[ωB97M-V/SMD//B3LYP-D4] third intermediate in the aqueous cleavage of the Si-N bond of Si(NHSiH3)2F-NHSiH3 (a cluster model of silicon nitride) by H2O2 (keeping its O-O bond), 3 further explicit waters, etchant at 1 mol/L, associative path; at this point: adduct: Wiberg index of the scissile Si–N bond to the leaving group = 0.49, central Si atomic charge (IAO) = 1.78 e, leaving-nitrogen IAO charge = -0.94 e, Si-O WBO (newly formed bond) = 0.52